{"compound": "InS", "system": "sheet", "method": "GGA-PBEsol", "calculated direct gap Eg,dir [eV]": 2.266}